SeBrCl3 (Cc, No. 9); r2SCAN+rVV10; Se 4p orbital occupancy per atom: 3.0; Br 4p orbital occupancy per atom: 5.1; occupied Br 4p band centre relative to the VBM: -1.43 eV; Cl 3p orbital occupancy per atom: 5.3; occupied Cl 3p band centre relative to the VBM: -1.76 eV
SrAg3Au8 (R3m, No. 160); r2SCAN; Ag 4d orbital occupancy per atom: 9.9; silver 4d band centre (filled states only, Fermi level at zero): -4.26 eV; Au 5d orbital occupancy per atom: 9.8; gold 5d band centre (filled states only, Fermi level at zero): -4.55 eV
LiBi2TaS6 (R3, No. 146); r2SCAN; Bi 6s orbital occupancy per atom: 1.9; occupied Bi 6s band centre relative to the VBM: -10.12 eV; Bi 6p orbital occupancy per atom: 2.1; Ta 5d orbital occupancy per atom: 3.5; S 3p orbital occupancy per atom: 4.7; occupied S 3p band centre relative to the VBM: -2.41 eV
La3SiN4F (Pnma, No. 62); r2SCAN; La 5d orbital occupancy per atom: 1.3; occupied La 5d band centre relative to the VBM: -2.40 eV; La 4f orbital occupancy per atom: 0.2; occupied La 4f band centre relative to the VBM: -1.57 eV; Si 3p orbital occupancy per atom: 0.9; occupied Si 3p band centre relative to the VBM: -3.42 eV
Rb2KTlBr4 (P2/m); r2SCAN+rVV10; Rb 4p orbital occupancy per atom: 6.0; occupied Rb 4p band centre relative to the VBM: -9.46 eV; K 3p orbital occupancy per atom: 6.0; occupied K 3p band centre relative to the VBM: -12.16 eV; Tl 6s orbital occupancy per atom: 2.0; occupied Tl 6s band centre relative to the VBM: -3.21 eV
Y3IrAgAuIn3 (P-6); r2SCAN; Y 4d orbital occupancy per atom: 2.1; yttrium 4d band centre (filled states only, Fermi level at zero): -2.36 eV; Ir 5d orbital occupancy per atom: 8.1; iridium 5d band centre (filled states only, Fermi level at zero): -2.44 eV; Ag 4d orbital occupancy per atom: 9.7; silver 4d band centre (filled states only, Fermi level at zero): -5.52 eV
Ag2RhF6 (P2_1/c, No. 14); r2SCAN; Ag 4d orbital occupancy per atom: 9.8; silver 4d band centre (filled states only, Fermi level at zero): -1.28 eV; Rh 4d orbital occupancy per atom: 6.8; rhodium 4d band centre (filled states only, Fermi level at zero): -2.81 eV; F 2p orbital occupancy per atom: 5.6; fluorine 2p band centre (filled states only, Fermi level at zero): -4.39 eV
Li2TlInTe4 (I-4); r2SCAN+rVV10; Tl 6s orbital occupancy per atom: 1.3; occupied Tl 6s band centre relative to the VBM: -6.27 eV; Tl 6p orbital occupancy per atom: 1.6; In 5s orbital occupancy per atom: 1.1; occupied In 5s band centre relative to the VBM: -5.60 eV; In 5p orbital occupancy per atom: 1.7
VAsP (C2/m, No. 12); r2SCAN; P 3p orbital occupancy per atom: 3.4; phosphorus 3p band centre (filled states only, Fermi level at zero): -3.95 eV
LaAuAl5 (P4/mmm); r2SCAN; La 5d orbital occupancy per atom: 2.9; lanthanum 5d band centre (filled states only, Fermi level at zero): -2.85 eV; La 4f orbital occupancy per atom: 0.2; lanthanum 4f band centre (filled states only, Fermi level at zero): -1.28 eV; Au 5d orbital occupancy per atom: 9.5; gold 5d band centre (filled states only, Fermi level at zero): -6.72 eV
TiRhZnIn (F-43m, No. 216); r2SCAN; In 5s orbital occupancy per atom: 1.2; indium 5s band centre (filled states only, Fermi level at zero): -6.88 eV; In 5p orbital occupancy per atom: 2.9; indium 5p band centre (filled states only, Fermi level at zero): -3.36 eV
Zn4Ga5Al2 (Immm, No. 71); r2SCAN; Al 3p orbital occupancy per atom: 1.9; aluminum 3p band centre (filled states only, Fermi level at zero): -4.59 eV